First-principles data

At the r²SCAN+rVV10 with HSE06 band edges level, the Sb₂Te₃/phosphorene vdW heterojunction shows a band offset CBM(Sb₂Te₃) − CBM(phosphorene) of -0.676 eV. At the r²SCAN+rVV10 with HSE06 band edges level, the GeSe/HgI₂ vdW heterojunction shows a band offset CBM(GeSe) − CBM(HgI₂) of 0.693 eV. At the r²SCAN+rVV10 with HSE06 band edges level, the ZrSe₂/Mo₀.₂₅W₀.₇₅Te₂ vdW heterojunction (remark: unreliable, as it has next to no gap) shows a band offset CBM(ZrSe₂) − CBM(Mo₀.₂₅W₀.₇₅Te₂) of -1.155 eV. According to r²SCAN+rVV10 with HSE06 band edges, the InSe/SnS vdW heterojunction has a band offset CBM(InSe) − CBM(SnS) of -1.064 eV.